Q: What does r2SCAN+D3(BJ) give for monoclinic W3MoSe4Te4 [Pm]?
A: The minimum distance from W to its nearest neighbors is 2.509 Å and the longest center-to-vertex distance in the W coordination polyhedron is 2.893 Å.

Q: What does WC give for trigonal Pt2PdNi3 [P3m1]?
A: The net magnetic moment μ is 0.52 μB/atom.

Task: estimate the PBEsol result for tetragonal Sr3ZnS4 [P4/mmm].
Answer: calculated density 3.876 g cm⁻³, average nearest-neighbor distance 2.715 Å, unit-cell parameter a 4.142 Å, cell length c 11.40 Å and mean Zn-site bond distance (CN = 6) 2.809 Å

Task: estimate the SevenNet-0 (machine-learned potential) result for monoclinic CaOF [C2/m] (remark: without LO-TO splitting).
Answer: maximum zone-center phonon frequency (no LO-TO splitting) 751 cm^-1

Q: What does r2SCAN+rVV10 give for rhombohedral Sn2Te3 [R-3m] (+3.6% biaxial (0001) strain at constant perpendicular cell length)?
A: The electronic density of states near the Fermi level (within about 0.2 eV) is 0.546 states/eV per atom and the mean in-plane normal stress in the tension-positive convention is 2.595 GPa.

Q: What does r2SCAN+rVV10 give for Re2Ag [Fmmm]?
A: The electronic density of states near the Fermi level (within about 0.2 eV) is 0.587 states/eV per atom and the avg. Fermi velocity vF is 6.928 10⁵ m/s.

Q: What does r2SCAN give for cubic Pb2AlNbO6 [Fm-3m] (uniaxially strained by +1.2% along [110])?
A: The theoretical minimum vertical band gap is 3.013 eV.

Task: estimate the PET-OMat-S (machine-learned potential) result for rhombohedral Y3MnFeSb3O14 [R-3m].
Answer: Voigt–Reuss–Hill shear modulus 86.32 GPa, polycrystalline Young's modulus (Hill) 218.5 GPa, single-crystal elastic constant C11 269.0 GPa, single-crystal elastic constant C12 95.48 GPa, single-crystal elastic constant C13 105.3 GPa and single-crystal elastic constant C33 249.0 GPa

Task: estimate the MACE-MPA-0+D3(BJ) (machine-learned potential) result for trigonal Sn4GeS4Se6 [P3m1].
Answer: single-crystal elastic constant C44 8.45 GPa and Poisson's ratio (Hill) 0.278

Q: What does MS-B86bl give for orthorhombic W2Ru5Ni [Amm2] (under biaxial strain of +1% in the (001) plane)?
A: The electronic density of states near the Fermi level (within about 0.2 eV) is 0.650 states/eV per atom.

Task: estimate the r2SCAN+D3(BJ) result for monoclinic Ta4Te7S [Pm].
Answer: electronic density of states near the Fermi level (within about 0.4 eV) 0.497 states/eV per atom

Task: estimate the LDA+SOC result for orthorhombic Pu [Fddd] (under biaxial strain of +3.6% in the (010) plane) (remark: doubtful: it relaxed to a cell whose proportions differ from the given one's by over 8%; without LO-TO splitting).
Answer: maximum zone-center phonon frequency (no LO-TO splitting) 151 cm^-1

Q: What does vdW-DF3-opt1 give for trigonal K2MgCoH6 [P-3m1]?
A: The electronic density of states near the Fermi level (within about 0.2 eV) is 0.295 states/eV per atom.

Q: What does MACE-MPA-0 (machine-learned potential) give for tetragonal YCdAsO [P4/nmm]?
A: The lowest Γ-point phonon frequency excluding acoustic modes (imaginary reported as negative) is 23.30 cm^-1.

Task: estimate the AM05 result for trigonal WV4C5 [P3m1].
Answer: theoretical E_gap 0.00 eV

Task: estimate the PBEsol+DMFT result for cubic Mn2PdIn [F-43m].
Answer: long-time d-shell moment in the paramagnet (maximum over sites) 3.751 Bohr magnetons and max. instantaneous d moment 3.866 Bohr magnetons

Task: estimate the v2-sregTM result for orthorhombic HfSe3 [Cmcm] (under biaxial strain of +0.5% in the (010) plane).
Answer: theoretical E_gap 0.48 eV
In experiments on unstrained HfSe3 (ZrSe3 type, P21/m), the optical gap is 1.02 eV (diffuse reflectance spectroscopy).

Task: estimate the HSE06 result for PtPdFe3 [I4mm].
Answer: electronic density of states near the Fermi level (within about 0.2 eV) 0.419 states/eV per atom, DOS spin polarization near EF -54.26 % and maximum site-projected spin moment 3.325 Bohr magnetons

Q: What does r2SCAN give for rhombohedral AlAgF6 [R-3] (uniaxially strained by -2% along [0001])?
A: The average Poisson strain is 0.937 %.

Task: estimate the MS2 result for orthorhombic Zn2Pb2SSe2Te [Amm2] (remark: doubtful).
Answer: hole effective mass (harmonic mean over directions) 0.610 m0

Task: estimate the N12 result for tetragonal SrAu2Zn2 [P4/nmm].
Answer: electronic density of states near the Fermi level (within about 0.2 eV) 0.446 states/eV per atom

Q: What does MACE-MPA-0 (machine-learned potential) give for rhombohedral Y4PdAu2Zn [R-3m]?
A: The bulk modulus K is 74 GPa.

Task: estimate the r2SCAN result for rhombohedral MgPd4O8 [R-3m] (shear strain of +3.6% between the [11-20] and [1-100] directions) (remark: doubtful: the cells may differ in a second way, such as a distortion that only some of them made, so their differences needn't come from the stated change).
Answer: electronic density of states near the Fermi level (within about 0.4 eV) 0.438 states/eV per atom

Task: estimate the PBEsol+D3(BJ) result for tetragonal Mg3LiHg2 [P4/mmm].
Answer: electronic density of states near the Fermi level (within about 0.2 eV) 0.263 states/eV per atom

Task: estimate the PBEsol+DMFT result for wolframite-type NiMoO4 [P2/c] (under biaxial strain of -2% in the (001) plane).
Answer: long-time d-shell moment in the paramagnet (maximum over sites) 1.819 Bohr magnetons and max. instantaneous d moment 1.875 Bohr magnetons

Task: estimate the r2SCAN result for AlB2-type TaB2 (uniaxially strained by -0.5% along [0001]).
Answer: theoretical E_gap 0.00 eV
In the lab, unstrained TaB2 (P6/mmm) shows a band gap of 0 eV (metallic, no gap).

Q: What does GW (G0W0@r2SCAN) give for orthorhombic Ba2HgAs2 [Cmc21] (under biaxial strain of -0.8% in the (001) plane)?
A: The theoretical minimum vertical band gap is 0.554 eV.

Task: estimate the r2SCAN result for tetragonal ZnTiGa2 [P4/mmm].
Answer: single-crystal elastic constant C13 65.47 GPa, single-crystal elastic constant C33 226.7 GPa, single-crystal elastic constant C44 69.44 GPa, Poisson's ratio (Hill) 0.234, polycrystalline longitudinal elastic wave velocity vl 5.545 km s⁻¹ and transverse sound velocity vt of the polycrystalline aggregate 3.265 km s⁻¹

Q: What does r2SCAN+D3(BJ) give for ZnB2C8N8 [P-3m1]?
A: The mean atomic volume is 14.9 Å^3/atom.

Task: estimate the HSE06 result for orthorhombic TaMoIr2Co4 [Amm2] (remark: doubtful: the cell isn't fully relaxed).
Answer: enthalpy of formation -0.26 eV atom⁻¹

Task: estimate the PBEsol result for tetragonal Zr4Co3NiSi4 [I-42m] (+1.5% biaxial (001) strain at constant perpendicular cell length).
Answer: average nearest-neighbor distance 2.508 Å, minimum distance from Co to its nearest neighbors 2.502 Å and longest center-to-vertex distance in the Co coordination polyhedron 2.520 Å

Task: estimate the r2SCAN+rVV10 result for trigonal Ga2B2N3Sb [P3m1].
Answer: calculated density 4.974 g cm⁻³, average nearest-neighbor distance 1.930 Å, unit-cell parameter a 2.709 Å, cell length c 17.06 Å and mean Sb-site bond distance (CN = 3) 2.180 Å